Relaxed structures from a DFT study of a free-standing (112) film of 8 cation layers cut from tetragonal (P42/nmc) HfO2; indexed on a 3.6 × 3.6 × 5.2 Å cell, bare

They can include metastable forms, forms that only their symmetry keeps from distorting, and reference structures, such as a clean host or a free molecule. Many lattices were held, and may come from another functional. Learned potentials proposed many of the starting structures, and made any amorphous part.

A film (16 Hf and 32 O atoms), relaxed in r2SCAN+rVV10:
48
Lattice="5.0421 0 0 0 7.2123 0 0 0 27.9" pbc="T T F"
O 2 2.066 6.984
O 4.436 5.047 7.281
Hf 2.953 3.781 7.743
Hf 2.866 0.516 7.826
O 1.993 5.845 7.755
O 4.242 2.174 7.882
Hf 0.362 5.528 8.953
O 4.355 0.046 9.213
O 1.508 3.646 9.209
O 1.791 0.73 9.499
Hf 0.175 2.056 9.599
O 3.975 4.099 9.648
O 1.125 5.468 11.007
O 3.84 1.981 11.087
Hf 2.602 4.031 11.216
Hf 2.501 0.429 11.458
O 1.311 2.409 11.457
O 3.52 5.934 11.696
O 0.823 0.276 12.585
O 3.774 3.822 12.982
Hf 0.068 5.657 12.955
Hf 0.012 2.19 13.061
O 3.362 0.949 13.306
O 1.252 4.047 13.335
O 3.927 5.857 14.652
O 0.945 1.765 14.824
Hf 2.608 4.261 14.9
O 1.4 6.125 14.882
Hf 2.617 0.579 15.145
O 3.533 2.544 15.41
O 1.062 3.977 16.332
Hf 0.108 5.954 16.489
O 3.988 0.378 16.611
Hf 0.07 2.167 16.75
O 3.464 4.79 16.843
O 1.405 0.549 17.048
O 3.65 2.4 18.317
O 0.656 5.476 18.443
Hf 2.397 4.316 18.458
O 1.096 2.656 18.644
Hf 2.296 0.876 19.056
O 3.13 6.286 19.051
O 3.44 4.174 20.148
O 0.602 0.513 20.154
Hf 4.722 2.587 20.192
Hf 4.8 5.813 20.169
O 3.213 1.411 20.73
O 0.709 4.25 20.916
